InGa3Sb4 (space group P3m1) (-1.5% biaxial strain in the (0001) plane) was studied in DFT-PBEsol, where its cell volume per atom equals 29.4 Å³ per atom.

Within DFT-PBE, rhombohedral Cd2AsCl (space group R3m) (+2.4% biaxial strain in the (0001) plane) is found to have an energy difference ΔE with respect to the unstrained lattice of 8.315 meV atom⁻¹ and a half-trace of the in-plane stress tensor (compression negative) of 1.747 GPa.

Within DFT-PBE, niccolite (NiAs) (+2.25% uniaxial strain along [11-20]) is found to have a density of states N(E) averaged over approximately EF ± 0.2 eV of 0.619 states/eV per atom, an average vF of 5.185 10⁵ m/s, an energy difference ΔE with respect to the unstrained lattice of 2.538 meV atom⁻¹ and a stress along the uniaxial loading direction (positive for tension) of 2.409 GPa.

A 2D form of TiSn2S3Se3 (+0.5% uniaxial strain along a shortest lattice vector) was studied in SCAN (remark: doubtful), where its E_vac − E_CBM equals 6.06 eV.